r2SCAN+rVV10 with the RPA's correction run on chalcopyrite copper gallium sulfide, neutral vacant copper site (Va_{Cu}) finished: RPA-corrected copper vacancy formation energy = 0.85 eV
r2SCAN with the RPA's correction run on sulvanite-type copper tantalum selenide in P-43m, neutral vacant copper site (Va_{Cu}) finished: RPA-corrected copper vacancy formation energy = 1.41 eV
r2SCAN with the RPA's correction run on copper magnesium tin sulfide in I-42m, neutral vacant copper site (Va_{Cu}) finished: RPA-corrected copper vacancy formation energy = 1.02 eV